Computed values

hydroxylated m-ZrO2(-111) termination (per nm²: 2.3 terminal OH, 2.3 μ-OH, 2.3 H2O), Hf atom (in C9H24HfN3; bonded to 3 N, and to 3 O of the surface) of the adsorbed product of the step O-H* + Hf(NEtMe)4 → O-Hf(NEtMe)3* + HNEtMe, coverage = 0.75/nm2
functional: r2SCAN+rVV10
remark: the product may have lower forms
distance from Hf to its nearest bonded N neighbour: 2.06 Å
longest Hf-N bond distance: 2.27 Å
min. Hf-O bond length (to surface): 2.13 Å
longest adsorbate–surface Hf–O bond: 2.29 Å
height relative to the topmost heavy atom of the surface before adsorption: 0.6 Å